| Crystal | Space group | System | Method | Remark | Result | experimental value |
|---|---|---|---|---|---|---|
| zinc orthovanadate | P-1, No. 2 | - | HSE06 | - | lowest optical phonon at the zone centre (negative if imaginary) 73.44 cm⁻¹ | - |
| Nb2VRh | Ama2, No. 40 | - | SevenNet-0 (machine-learned potential) | - | lowest optical phonon at the zone centre (negative if imaginary) 88.75 cm⁻¹ | - |
| PtAlO2 | R-3m, No. 166 | - | HSE06 | - | lowest optical phonon at the zone centre (negative if imaginary) 185.5 cm⁻¹ | - |
| GeSi3 | Pmn21 | - | r2SCAN | - | lowest optical phonon at the zone centre (negative if imaginary) 106.1 cm⁻¹; mean lattice thermal conductivity at 300 K 63.75 W/(m K); mean lattice thermal conductivity at 300 K with a single isotope of each element 70.89 W/(m K) | Si0.75Ge0.25 (alloy, amorphous): thermal conductivity 0.76 W/(m K) (298 K, cross-plane, sputtered film) |
| Hg3SSe2 | P31m, No. 157 | - | PBEsol | - | lowest optical phonon at the zone centre (negative if imaginary) 21.30 cm⁻¹ | - |
| BiAlF6 | R-3, No. 148 | under an applied pressure of 4 GPa | PBEsol | - | lowest optical phonon at the zone centre (negative if imaginary) 111.1 cm⁻¹ | - |
| AgNi2Ga | P4/mmm, No. 123 | - | HSE06 | - | lowest optical phonon at the zone centre (negative if imaginary) 103.9 cm⁻¹ | - |
| SnGeSi | P3m1, No. 156 | +1% equibiaxial strain in (0001) | SevenNet-l3i5 (machine-learned potential) | - | lowest optical phonon at the zone centre (negative if imaginary) 48.74 cm⁻¹ | - |
| In2GaSbAs2 | Imm2, No. 44 | - | r2SCAN | - | lowest optical phonon at the zone centre (negative if imaginary) 55.47 cm⁻¹; mean lattice thermal conductivity at 300 K 15.83 W/(m K); mean lattice thermal conductivity at 300 K with a single isotope of each element 15.92 W/(m K) | - |
| AgIn2AsS2 | I-4m2, No. 119 | under an applied pressure of 2 GPa | LDA | - | lowest optical phonon at the zone centre (negative if imaginary) 32.02 cm⁻¹ | - |
| ordered Ge0.75Sn0.25 | C2/m, No. 12 | - | r2SCAN | metallic, and in good metals electrons carry most of the heat; the lattice part leaves out scattering by electrons, so may be too high | lowest optical phonon at the zone centre (negative if imaginary) 50.76 cm⁻¹; mean lattice thermal conductivity at 300 K 26.92 W/(m K); mean lattice thermal conductivity at 300 K with a single isotope of each element 29.18 W/(m K) | - |
| Sr2Mn2OSe2F2 | I4/mmm, No. 139 | - | HSE06 | - | lowest optical phonon at the zone centre (negative if imaginary) 58.42 cm⁻¹ | - |
| Nb5Hf | C2/m | on the lattice of Nb5V | PBEsol | - | lowest optical phonon at the zone centre (negative if imaginary) 105.0 cm⁻¹ | - |
| bixbyite Al2O3 | Ia-3 | - | SevenNet-l3i5 (machine-learned potential) | - | lowest optical phonon at the zone centre (negative if imaginary) 231.2 cm⁻¹ | - |
| zinc indium selenide | I-4, No. 82 | - | r2SCAN | - | lowest optical phonon at the zone centre (negative if imaginary) 67.44 cm⁻¹; mean lattice thermal conductivity at 300 K 5.040 W/(m K); lattice thermal conductivity across the c axis at 300 K 4.698 W/(m K); lattice thermal conductivity along the c axis at 300 K 5.723 W/(m K); mean lattice thermal conductivity at 300 K with a single isotope of each element 5.121 W/(m K) | - |
| MgMn2P2 | P-3m1, No. 164 | - | HSEsol | doubtful | lowest optical phonon at the zone centre (negative if imaginary) 125.7 cm⁻¹ | - |
| BaCu2Al | R-3m, No. 166 | +0.75% strain applied along the [0001] axis | r2SCAN | - | lowest optical phonon at the zone centre (negative if imaginary) 53.63 cm⁻¹ | - |
| ordered In0.6Al0.4P0.8Sb0.2 | Imm2, No. 44 | - | SevenNet-0 (machine-learned potential) | - | lowest optical phonon at the zone centre (negative if imaginary) 44.22 cm⁻¹ | - |
| NbRu2Pt | P4/mmm, No. 123 | - | PET-OMat-S (machine-learned potential) | - | lowest optical phonon at the zone centre (negative if imaginary) 121.8 cm⁻¹ | - |
| TaZnAl2 | I-4m2, No. 119 | - | SevenNet-0 (machine-learned potential) | - | lowest optical phonon at the zone centre (negative if imaginary) 102.8 cm⁻¹ | - |
| RbIrSe2 | P-3m1 | - | LDA | - | lowest optical phonon at the zone centre (negative if imaginary) 78.77 cm⁻¹ | - |
| LaGaIn2O6 | R-3, No. 148 | - | PBEsol | - | lowest optical phonon at the zone centre (negative if imaginary) 101.7 cm⁻¹; mean electronic relative permittivity 4.244; long-wavelength refractive index (mean over directions) 2.060; birefringence (extraordinary less ordinary index) -0.056 | - |
| CaCu2SiSe4 | I-42m | - | r2SCAN | - | lowest optical phonon at the zone centre (negative if imaginary) 38.89 cm⁻¹; mean electronic relative permittivity 6.993; long-wavelength refractive index (mean over directions) 2.644 | - |
| Pt2B | P63/mmc, No. 194 | +2.25% equibiaxial strain in (0001) | PBEsol | - | lowest optical phonon at the zone centre (negative if imaginary) 15.73 cm⁻¹ | - |